DFT results

Pb$_{15}$TiO$_{17}$ (Pmm2, no. 25) by HSE06 -> calculated band-gap energy 1.93 eV
Zn$_{3}$Al$_{2}$Ge$_{3}$P$_{8}$ (P$\bar{4}$, no. 81) by r2SCAN -> D$_{calc}$ 3.70 g/cm3, formation energy with respect to competing phases 7 meV atom⁻¹, cohesive energy E$_{c}$ 3.54 eV atom⁻¹
ordered Ba$_{0.25}$Sr$_{0.75}$BeSi (11$\bar{2}$8) surface (P$\bar{3}$m1, no. 164) by r2SCAN -> vacuum work function 3.14 eV
WSiP$_{3}$ (R3m, no. 160) by rev-vdW-DF2 -> formation energy per atom -0.12 eV atom⁻¹
Zr$_{3}$NbNi$_{2}$ (Fd$\bar{3}$m, no. 227), spin-orbit: if heavy by anisotropic Eliashberg theory in r²SCAN -> anisotropic Eliashberg T$_{c}$ (r2SCAN, with any spin-orbit correction) 11.9 K
LiZnInAsP (Pmm2) by r2SCAN -> calculated band-gap energy 0.79 eV
CeHf$_{7}$O$_{16}$ (P1, no. 1) by r2SCAN -> formation energy per atom -3.76 eV atom⁻¹
W$_{6}$ReIr (Pm$\bar{3}$, no. 200) by r2SCAN -> total magnetic moment per atom 0.00 μB per atom
ZnAl$_{2}$Te$_{4}$ (0 1 0) surface (Pc, no. 7) by r2SCAN -> γ$_{surf}$ 0.35 J/m²
Sr$_{4}$PbO$_{5}$ (C2/m, no. 12) by HSE06 -> calculated band-gap energy 3.88 eV
Y$_{3}$Sb$_{2}$Te (Immm, no. 71), spin-orbit: if heavy by Ziman's formula (on r²SCAN's electron-phonon coupling, with PBEsol's spin-orbit correction) -> phonon-limited TCR at 300 K (r2SCAN, including any SOC correction) 0.354 % per K
Ba2TaMoO6 (P4/mmm) by r2SCAN -> D$_{calc}$ 7.87 g/cm3, formation energy with respect to competing phases 24 meV atom⁻¹, cohesive energy E$_{c}$ 6.43 eV atom⁻¹, N(E$_{F}$) 0.12 per eV per atom
CuAl2AsSe2 (I-4m2) by r2SCAN -> D$_{calc}$ 4.40 g/cm3, formation energy with respect to competing phases 13 meV atom⁻¹, cohesive energy E$_{c}$ 3.87 eV atom⁻¹
TiVTc4 (P4/mmm), (213) surface by PBEsol -> vacuum work function 4.21 eV
calcite LuBO3 (R-3c), temperature: 300 by r2SCAN -> highest principal lattice thermal conductivity (LTC) at 300 K from an r2SCAN phonon BTE calculation 9.41 W/(m K), r2SCAN-BTE orientationally averaged lattice thermal conductivity at 300 K in the isotopically pure limit 9.00 W/(m K), τ$_{4ph}$⁻¹/τ$_{tot}$⁻¹ for heat-carrying modes (r2SCAN-BTE, T = 300 K) 4.9 %, thermal-conductivity-weighted median phonon mean free path at 300 K from r2SCAN BTE calculations 51.7 nm, a-axis lattice thermal conductivity at 300 K (r2SCAN, phonon BTE) 8.60 W/(m K), component of the lattice thermal conductivity tensor along b at 300 K (DFT-r2SCAN, BTE) 8.60 W/(m K)
Zn$_{2}$Ga$_{3}$RhO$_{8}$ (R$\bar{3}$m, no. 166) by r2SCAN -> total magnetic moment per atom 0.00 μB per atom
HfW3O8 (P3m1) by r²SCAN+U -> total magnetic moment per atom 0.00 μB per atom
MoReSi$_{2}$ (P$\bar{6}$m2, no. 187) by r2SCAN -> formation energy with respect to competing phases 138 meV atom⁻¹, N(E$_{F}$) 0.37 per eV per atom
Zr$_{3}$C$_{2}$Te (P6$_{3}$/mmc, no. 194) by r²SCAN+rVV10 -> formation energy per atom -1.05 eV atom⁻¹
ScAg$_{8}$As (Cmcm, no. 63) by r2SCAN -> shear modulus G 30 GPa, Young modulus 82 GPa
Ba3Ni2O6 (R-3c), temperature: 300 by Boltzmann equation in r²SCAN+U (remark: without scattering by spins) -> κ$_{l}$,avg at T = 300 K from r²SCAN+U 3.18 W/(m K), minimum over directions of the lattice thermal conductivity κ$_{l}$ at 300 K from Boltzmann transport using r2SCAN with a Hubbard U correction 3.11 W/(m K), lattice thermal conductivity anisotropy κ$_{max}$/κ$_{min}$ at 300 K (r2SCAN+U, BTE) 1.06
DyMg2Rh3 (I4/mmm) by r2SCAN -> electron-phonon resistivity at 300 K 8.9 μΩ cm
Be$_{4}$Sn$_{2}$O$_{7}$ (P6$_{3}$mc, no. 186), temperature: 300 by Boltzmann equation in PET-MAD, on a structure that the potential relaxed and DFT didn't -> orientationally averaged κ$_{ph}$ at T = 300 K from the BTE with MLIP force constants 7.08 W/(m K), lattice thermal conductivity (LTC) along the highest-LTC direction, MLFF-based BTE, 300 K 7.10 W/(m K), Boltzmann-transport lattice thermal conductivity κ$_{l}$ along the poorest-conducting direction at 300 K from a machine-learned force field 7.07 W/(m K), κ$_{L}$,max/κ$_{L}$,min at 300 K (MLIP, BTE) 1.00, average isotopically pure lattice thermal conductivity at 300 K (BTE, machine-learning potential) 7.27 W/(m K), phonon ⟨Γ/ω⟩ at 300 K (MLIP, BTE) 1.46 %
La$_{2}$SnTe (P4/mmm, no. 123), spin-orbit: if heavy by the Boltzmann equation for a metal (r²SCAN, scaled by Ziman's formula, with PBEsol's spin-orbit correction) -> Ziman resistivity ρ$_{e}$-ph at T = 77 K (r²SCAN plus SOC correction, if any) 7.33 μΩ cm
BaThP$_{2}$ (R$\bar{3}$m, no. 166) by r2SCAN -> total magnetic moment per atom 0.00 μB per atom
post-perovskite Ga$_{2}$O$_{3}$, NSP calculation by r²SCAN+U -> D$_{calc}$ 6.75 g/cm3 [experiment: Ga2O3 (corundum, R-3c): density 6.44 g/cm³ (calculated from unit cell)]
Nb$_{2}$MoO$_{8}$ (Cm, no. 8) by HSE06, on the structure from r²SCAN+rVV10, of the electrons alone, at long wavelengths -> Δn (HSE06) 0.173, index of refraction calculated with HSE06 2.347
Li$_{7}$MgCu$_{4}$Ge$_{4}$ (P$\bar{4}$3m, no. 215), wavelength: 633, thickness: 10 by PBEsol, from the optical spectrum -> plasma frequency of the Drude term 6.09 eV
TlAgSc2Te4 (Cmcm) by r2SCAN -> D$_{calc}$ 6.41 g/cm3, formation energy with respect to competing phases 64 meV atom⁻¹, cohesive energy E$_{c}$ 3.71 eV atom⁻¹
Mg$_{11}$CdO$_{12}$ (P4/mmm, no. 123) by HSE06 -> D$_{calc}$ 4.07 g/cm3, formation energy with respect to competing phases 41 meV atom⁻¹
SrLaY3Ge3O13 (P63) by HSE06 -> calculated smallest valence-to-conduction band separation at the same k-point 5.44 eV, calculated band gap with SOC 5.44 eV
Ge$_{5}$P$_{6}$ (1 0 1) surface (C2/m, no. 12) by r2SCAN (remark: may be polar) -> γ$_{surf}$ 0.38 J/m²